Task: estimate the harmonic transition-state theory on RPBE//rev-vdW-DF2 result for the elementary step AlH3(N(CH3)3)(ads) → AlH2(N(CH3)3)(ads) + H(ads) on Ir(111) bearing a Cl precoverage of 6.8 nm⁻² (in-plane cell area 1.03 nm²) (remark: the saddle has no imaginary mode on a rigid slab; may be too fast, as any rise to the separated fragments isn't counted).
Answer: log10 of the reactive uptake coefficient at 300 °C, excluding site blocking by the layer 0.0

Task: estimate the harmonic transition-state theory on optB88-vdW//rev-vdW-DF2 result for the SiH2Cl–H bond-breaking step SiH3Cl* → SiH2Cl* + H* on Si-terminated t-MoSi2(112) with 4.0 PF3 nm⁻² preadsorbed (in-plane cell area 1.24 nm²) (remark: the same calculation in rev-vdW-DF2 missed its lab check on clean surfaces' barriers; the layer has a lower arrangement that the search missed; the search may have missed a lower arrangement of the layer).
Answer: log10 of the reactive uptake coefficient at 300 °C, excluding site blocking by the layer -3.6

Q: What does harmonic transition-state theory on r²SCAN+rVV10//rev-vdW-DF2 give for the reaction RuF5* → RuF4* + F* on Ru/Si-terminated CsCl-type RuSi(110) precovered with 10.3 F per nm² (0.97 nm² cell) (remark: the same calculation in rev-vdW-DF2 missed its lab check on clean surfaces' barriers; the layer has a lower arrangement that the search missed; the surface itself rearranges; counts from the reactant's rearranged layer; the top may be too high, as its layer is in a higher form than the reactant's; the search may have missed a lower arrangement of the layer; may include a further rebuilding of the surface; the layer is metastable; any barrier to entering the layer is left out; no saddle was found on the path; may be too fast, as any rise to the separated fragments isn't counted)?
A: The log10 of the reactive uptake coefficient at 300 °C, excluding site blocking by the layer is 0.0.

Task: estimate the harmonic transition-state theory on optB88-vdW//rev-vdW-DF2 result for CH3CH2I* dissociation to C2H5* and I* on the PhEt-covered Mo(110) surface (1.7 PhEt/nm²) (1.75 nm² cell, PhEt: ethylbenzene) (remark: the same calculation in rev-vdW-DF2 missed its lab check on clean surfaces' barriers; a structure isn't fully relaxed; the search may have missed a lower arrangement of the layer; any barrier to entering the layer is left out).
Answer: log10 of the reactive uptake coefficient at 300 °C, excluding site blocking by the layer 0.0

Q: What does harmonic transition-state theory on r²SCAN+rVV10//rev-vdW-DF2 give for the reaction Ni(iPr-amd)2* → Ni(iPr-amd)* + iPr-amd* on Al/Ni-terminated NiAl(110) precovered with 8.5 H per nm² (1.64 nm² cell, iPr-amd: N,N'-diisopropylacetamidinate) (remark: the same calculation in rev-vdW-DF2 missed its lab check on clean surfaces' barriers; the barrier may be far too high, as the path may not begin at the reactant's lowest pose; the surface itself rearranges; any barrier to entering the layer is left out; DFT didn't follow the whole path; may be too fast, as any rise to the separated fragments isn't counted)?
A: The log10 of the reactive uptake coefficient at 300 °C, excluding site blocking by the layer is -0.3.

Task: estimate the harmonic transition-state theory on r²SCAN+rVV10//rev-vdW-DF2 result for the reaction CH3OH* → CH2OH* + H* on Ru(0001) precovered with 1.3 DMBD per nm² (1.59 nm² cell, dmbd: 2,3-dimethylbutadiene) (remark: the same calculation in rev-vdW-DF2 missed its lab check on clean surfaces' barriers; any barrier to entering the layer is left out).
Answer: log10 of the reactive uptake coefficient at 300 °C, excluding site blocking by the layer -2.4

Q: What does harmonic transition-state theory on RPBE//rev-vdW-DF2 give for the reaction Ni(CH2CHCH2)2* → Ni(CH2CHCH2)(CH2CHCH)* + H* on Ni/Si-terminated NiSi(111) precovered with 7.8 Ni per nm² (1.16 nm² cell) (remark: the barrier may be far too high, as the path may not begin at the reactant's lowest pose; a lower path, on which other bonds change too, may exist; may be too fast, as any rise to the separated fragments isn't counted)?
A: The log10 γ at 300 °C, γ = reaction probability per gas-surface collision is 0.0.

Q: What does harmonic transition-state theory on RPBE//rev-vdW-DF2 give for the reaction NiCp(NO)* → Ni(cyclo[CCHCHCHCH])(NO)* + H* on Ni-terminated δ-Ni2Si(100) (axes b < a < c) precovered with 4.8 I per nm² (1.05 nm² cell) (remark: may be too fast, as any rise to the separated fragments isn't counted)?
A: The log10 of the reactive uptake coefficient at 300 °C, excluding site blocking by the layer is -19.9.

Q: What does harmonic transition-state theory on RPBE//rev-vdW-DF2 give for the reaction Ru(Me-amd)2(CO)2* → Ru(Me-amd)2(CO)* + CO* on Al-terminated RuAl(100) precovered with 4.3 C2H5 per nm² (1.61 nm² cell, Me-amd: N,N'-dimethylacetamidinate) (remark: may be too fast, as any rise to the separated fragments isn't counted)?
A: The log10 of the reactive uptake coefficient at 300 °C, excluding site blocking by the layer is -60.7.

Q: What does harmonic transition-state theory on optB88-vdW//rev-vdW-DF2 give for the reaction AlH(CH3)2* → AlH(CH3)* + CH3* on Al-terminated Al3Ta(110) precovered with 17.9 Ta per nm² (1.4 nm² cell) (remark: the same calculation in rev-vdW-DF2 missed its lab check on clean surfaces' barriers; the barrier may be too high, as the path starts above the reactants' lowest state; further bonds break past the saddle)?
A: The log10 γ at 300 °C, γ = reaction probability per gas-surface collision is 0.0.

Task: estimate the harmonic transition-state theory on optB88-vdW//rev-vdW-DF2 result for the reaction CH3CH2I* → C2H5* + I* on Rh(111) precovered with 1.9 (Cp) per nm² (1.57 nm² cell) (remark: the same calculation in rev-vdW-DF2 missed its lab check on clean surfaces' barriers; any barrier to entering the layer is left out).
Answer: log10 of the reactive uptake coefficient at 300 °C, excluding site blocking by the layer 0.0

Q: What does harmonic transition-state theory on rev-vdW-DF2 give for the reaction Sc(MeCp)3* → Sc(MeCp)2* + (MeCp)* on Al/Sc-terminated Al3Sc(111) precovered with 2.5 CH3CH(CH2)CH3 per nm² (in-plane cell area 2.03 nm²) (remark: this method missed its lab check on clean surfaces' barriers; the barrier may be too high, as the path starts above the reactants' lowest state; any barrier to entering the layer is left out; only an estimate, as no saddle converged; may be too fast, as any rise to the separated fragments isn't counted)?
A: The log10 of the reactive uptake coefficient at 300 °C, excluding site blocking by the layer is -4.9.